First-principles data

Cs1 Cu1 I3 Na1 (space group #63) was studied in r²SCAN+rVV10, where its energy of formation equals -1.14 eV per atom.
H1 Li4 (space group #166) was studied in DFT-r2SCAN, where its energy of formation equals -0.14 eV per atom.
Within r²SCAN+rVV10, praseodymium oxybromide (PrOBr) (space group #129) is found to have an energy of formation of -3.21 eV per atom.
Cd1 In1 Mg1 Y1 (space group #216) was studied in DFT-PBEsol, where its energy of formation equals -0.37 eV per atom.
Within r²SCAN+rVV10, Co1 Cu1 Sc2 (space group #225) is found to have an energy of formation of -0.25 eV per atom.
bismuth titanate (Bi4Ti3O12) (space group #139) was studied in DFT-r2SCAN, where its energy of formation equals -2.23 eV per atom.
LiCl2 (space group P42/mnm) was studied in r²SCAN+rVV10, where its energy of formation equals -1.15 eV per atom.
Within r²SCAN+rVV10, gallium oxychloride (GaOCl) (space group #29) is found to have an energy of formation of -1.80 eV per atom.
Al1 Re1 Zr2 (space group #216) was studied in DFT-r2SCAN, where its energy of formation equals -0.20 eV per atom.
Within r²SCAN+D4, aluminum arsenite (AlAsO3) (space group #162) is found to have an energy of formation of -2.31 eV per atom.
Cu1 Mg1 N2 Ni6 (space group #225) was studied in DFT-r2SCAN, where its energy of formation equals -0.10 eV per atom.
C1 Li1 Si1 (space group #164) was studied in r²SCAN+rVV10, where its energy of formation equals -0.15 eV per atom.
Cu2 O5 Sr2 (space group #55) was studied in DFT-r2SCAN, where its energy of formation equals -1.76 eV per atom.
B1 Be1 Mg2 Ru2 (space group #22) was studied in DFT-r2SCAN, where its energy of formation equals -0.12 eV per atom.
Within r²SCAN+rVV10, Ag1 Li1 Nb2 O6 (space group #146) is found to have an energy of formation of -2.45 eV per atom.
Within vdW-DF-cx, bismuth tantalate (BiTaO4) (space group #15) is found to have an energy of formation of -2.31 eV per atom.
Ca1 Cu2 Ga2 (space group #139) was studied in DFT-PBEsol, where its energy of formation equals -0.29 eV per atom.
Within DFT-r2SCAN, Ga1 In1 Mg5 (space group #12) is found to have an energy of formation of -0.13 eV per atom.
Within DFT-r2SCAN, Na7Pd2As (space group C2/m) is found to have an energy of formation of -0.17 eV per atom.
Br6 Li2 Pd1 (space group #162) was studied in rev-vdW-DF2, where its energy of formation equals -0.86 eV per atom.
Cl1 Lu1 Te1 (space group #59) was studied in HSE06+D3, where its energy of formation equals -1.93 eV per atom.
Within r²SCAN+rVV10, Cr1 In1 S3 (space group #161) is found to have an energy of formation of -0.87 eV per atom.
Within vdW-DF-cx, ferroelectric lithium niobate (space group #161) is found to have an energy of formation of -2.67 eV per atom. When LiNbO3 (R3c) is measured, the formation enthalpy is -1338 kJ/mol, or -2.774 eV/atom.
Ga1 Na3 P2 (space group #72) was studied in DFT-r2SCAN, where its energy of formation equals -0.54 eV per atom.